{"formula": "HfSnPtTe6", "sg": "Cm", "xc": "r2SCAN meta-GGA", "atomic volume [Å3/atom]": 32.1}
{"formula": "tetragonal CdPb₂SSe₂", "sg": "I4mm", "xc": "DFT (PBEsol)", "E_form [eV atom⁻¹]": -0.50}
{"formula": "tetragonal PdIrRu₄Ge₂", "sg": "P-4m2", "xc": "HSE06 hybrid DFT", "electronic DOS in a window of about ±0.2 eV centered on the Fermi energy [states/eV per atom]": 0.393}
{"formula": "Eu2MnH6", "sg": "P-3m1", "xc": "DFT (PBEsol)", "lowest Γ-point phonon frequency excluding acoustic modes (imaginary reported as negative) [cm⁻¹]": 104.0}
{"formula": "tetragonal InTiSc₂", "sg": "P4/mmm", "xc": "PET-OMat-S (machine-learned potential)", "incompressibility [GPa]": 70}
{"formula": "tetragonal TaZr₄C₄", "sg": "I4/m", "xc": "HSE06 hybrid DFT", "electronic DOS in a window of about ±0.2 eV centered on the Fermi energy [states/eV per atom]": 0.409}
{"formula": "orthorhombic SiClF₃", "sg": "Cmc2₁", "case": "pressure: 3 GPa", "xc": "MS0", "remark": "doubtful", "directional harmonic mean hole mass ⟨1/m_h*⟩⁻¹ [m_e]": 3.099}
{"formula": "Rb2KCu3Bi2", "sg": "R-3m", "xc": "SOGGA", "directional harmonic mean hole mass ⟨1/m_h*⟩⁻¹ [m_e]": 0.658}
{"formula": "rhombohedral FeLa₂LiO₆", "sg": "R-3", "case": "(11-20) in-plane biaxial strain of -2%", "xc": "HSE06 hybrid DFT", "remark": "not the ground state", "directional harmonic mean hole mass ⟨1/m_h*⟩⁻¹ [m_e]": 1.316, "largest atomic spin magnetic moment [Bohr magnetons]": 2.677, "strain energy E_s [meV atom⁻¹]": 7.639, "mean in-plane stress (negative in compression) [GPa]": -5.750}
{"formula": "tetragonal Ga₃Co₄V", "sg": "P4/mmm", "xc": "DFT (PBEsol)", "electronic DOS in a window of about ±0.2 eV centered on the Fermi energy [states/eV per atom]": 0.784, "spin polarisation of the electronic states near the Fermi level [%]": 52.69, "largest atomic spin magnetic moment [Bohr magnetons]": 0.637}
{"formula": "cubic Sc₂GeS₄", "sg": "Fd-3m", "xc": "PBE0", "computed lowest direct bandgap [eV]": 2.099}
{"formula": "tetragonal AgAuHf", "sg": "I4mm", "xc": "HSE06 hybrid DFT", "E_form [eV atom⁻¹]": -0.29}
{"formula": "MnFe3Co2Ni4", "sg": "Pmm2", "xc": "PBEsol+DMFT", "computed band-gap energy [eV]": 0.00}
{"formula": "CdZnTe2", "sg": "P-4m2", "case": "+2% uniaxial strain along [110]", "xc": "DFT (PBEsol)", "computed lowest direct bandgap [eV]": 0.772}
{"formula": "monoclinic HgAu₂SiSSe₃", "sg": "Cm", "xc": "evGW@r2SCAN", "computed lowest direct bandgap [eV]": 1.247}
{"formula": "AuSi4Sb2", "sg": "C2/m", "xc": "PET-OMat-S (machine-learned potential)", "lowest Γ-point phonon frequency excluding acoustic modes (imaginary reported as negative) [cm⁻¹]": 63.11}